[HSE12] Y2CuTe (R3m), on the lattice of Y2PdTe: density of states N(E) averaged over approximately E_F ± 0.2 eV = 0.598 states/eV per atom, mean carrier speed at the Fermi energy = 3.589 10⁵ m/s